## MgZnSiAl2 [No. 107]
GGA-PBEsol results
reflectivity at 589 nm: 67.79 %
refractive index at 589 nm: 5.193
extinction coefficient at 589 nm: 5.112
extinction coefficient at 193 nm: 2.118

## aluminum monotelluride [No. 12], on the lattice of GaTe
HSE06@PBE results
calculated Eg^dir: 2.157 eV

## Ti4Mo3 [No. 12], +3% biaxial strain in the (100) plane, other dimensions held
r²SCAN results
remark: doubtful: the average over energy may be far from the value at the Fermi level itself, and can even change the other way
N(E) within ~0.2 eV of EF: 1.289 states/eV per atom

## RbSc2TlSe4 [No. 187], on the lattice of RbY2TlSe4
HSE06 results
calculated Eg^dir: 2.619 eV
hole conductivity effective mass (directional harmonic mean): 0.655 m0

## BeZnSeTe [No. 46]
r²SCAN results
me*: 0.23 m0

## In2B2N3As [R3m]
HSE06 results
remark: doubtful: it includes the strain energy of another functional's geometry
E_form: 0.09 eV/atom

## HfTaNb2Ni4Si8 [I4mm], no spin
optB88-vdW results
calculated Eg: 0.00 eV

## In2Ga2BAs5 [C2]
PBEsol+D3 results
remark: doubtful: it includes the strain energy of another functional's geometry
configurational energy (I-4m2 ordering taken as zero): -0.160 meV atom⁻¹